zinc-blende CdTe (space group F-43m) (+1% biaxial strain in the (111) plane) was studied in CHGNet 0.3.0+D3(BJ) (machine-learned potential), where its strain energy per atom equals 0.129 meV atom⁻¹ and its ⟨σ_∥⟩ (tension positive) equals 0.020 GPa. TaAgCo4 (space group No. 216) was studied in DFT-PBEsol, where its cell volume per atom equals 12.1 Å3/atom. Within hybrid DFT (HSE06), SrTa2O6 (space group No. 12) is found to have a calculated E_gap of 5.71 eV. In the lab, SrTa2O6 (phase not stated) shows a band gap of 4.4 eV (powder). Within mBEEF, BaMg3 (space group No. 194) is found to have a heat of formation of 0.03 eV atom⁻¹. Within DFT-PBEsol, ordered Mg0.4Zn0.6S0.2Se0.8 (space group No. 160) is found to have a calculated E_gap of 1.53 eV. Within DFT (LDA), V2STe3 (space group P-3m1) is found to have a DOS near E_F (about ±0.4 eV) of 0.774 states/eV per atom, a spin polarization near the Fermi level of -3.64 % and a largest atomic spin magnetic moment of 0.600 μB. LuInV2O8 (space group No. 119) was studied in DFT (r2SCAN) (remark: without LO-TO splitting), where its highest phonon wavenumber at q = 0 (without LO–TO splitting) equals 934 cm^-1. MgHf3N (space group Pm-3m) was studied in DFT-PBEsol, where its incompressibility equals 146 GPa.